With PBE+D3(BJ), we obtain for a neutral V_Se center (site 2 of 2) in S2SeSn2Te [P3m1, trigonal] (36-atom host supercell, chemical potentials taken from the elemental phases) a defect formation energy of 1.32 eV.
With GGA-PBE, we obtain for a neutral Fe vacancy in C15 ZrFe2 [Fd-3m] (24-atom cell, Zr-rich) (remark: doubtful: it includes the strain energy of another functional's geometry) a defect formation energy of 2.07 eV.
Calculations on a neutral Cd vacancy (site 2 of 3) in Cd3Zn3S5Se [P3m1] (36-atom cell, from the pure elements) with PET-OMat-S (machine-learned potential) yield a defect formation energy of 3.41 eV.
With PW91, we obtain for a neutral O vacancy in rutile GeO2 [P42/mnm] (24-atom cell, O-rich) (remark: doubtful: it includes the strain energy of another functional's geometry) a defect formation energy of 4.40 eV.
Calculations on a neutral V_Sn center (site 1 of 2) in LiO6SbSn2 [R3, rhombohedral] (30-atom host supercell, chemical potentials taken from the elemental phases) with DFT-LDA (remark: doubtful: it includes the strain energy of another functional's geometry) yield a defect formation energy of 4.65 eV.
With SCAN, we obtain for a neutral V_Mo center (site 4 of 5) in Mo7N8W [Cm, monoclinic] (32-atom host supercell, chemical potentials taken from the elemental phases) (remark: doubtful: it includes the strain energy of another functional's geometry) a defect formation energy of 1.01 eV.
With MACE-MPA-0+D3(BJ) (machine-learned potential), we obtain for a neutral V_B center in AlB2P3 [Cmc21, orthorhombic] (72-atom host supercell, chemical potentials taken from the elemental phases) a defect formation energy of 1.85 eV.
Calculations on a neutral V_Ge center (next to 3 Ge and 1 Si) in C2Ge5Si [P3m1, trigonal] (32-atom host supercell, chemical potentials taken from the elemental phases) with GGA-PBEsol (remark: doubtful) yield a defect formation energy of -0.33 eV.
Calculations on a neutral Ir vacancy in FeIr3 [Pm-3m] (32-atom cell, Fe-rich) with PET-OMat-S (machine-learned potential) yield a defect formation energy of 1.91 eV.
Calculations on a neutral V_S center in ReSTe [I-4m2, tetragonal] (24-atom host supercell, chemical potentials taken from the elemental phases) with GGA-PBE (remark: doubtful: it includes the strain energy of another functional's geometry) yield a defect formation energy of 3.51 eV.
Calculations on a neutral V_Al center (site 8 of 8) in Al4AsP3 [Pm, monoclinic] (32-atom host supercell, chemical potentials taken from the elemental phases) with MACE-MPA-0 (machine-learned potential) yield a defect formation energy of 3.73 eV.
Calculations on a neutral Y vacancy in YSc4N5 [I4/mmm] (50-atom cell, from the pure elements) with MACE-MPA-0 (machine-learned potential) yield a defect formation energy of 7.10 eV.
Calculations on a neutral S vacancy (site 6 of 6) in HgZn7S6Se2 [Cm] (32-atom cell, from the pure elements) with r²SCAN+SOC (remark: doubtful: it includes the strain energy of another functional's geometry) yield a defect formation energy of 4.10 eV.
With PET-OMat-S+D3(BJ) (machine-learned potential), we obtain for a neutral V_Sb center in Cd2Sb2Te5 [P-3m1, trigonal] (36-atom host supercell, chemical potentials taken from the elemental phases) a defect formation energy of 1.56 eV.
With GGA-PBEsol, we obtain for a neutral Ag-on-Cu antisite in AgCu3O2 [R-3m] (24-atom cell, from the pure elements) a defect formation energy of 0.64 eV.
With r²SCAN, we obtain for a neutral V_Hf center in HfN3TiZr [Imm2, orthorhombic] (30-atom host supercell, chemical potentials taken from the elemental phases) a defect formation energy of 2.20 eV.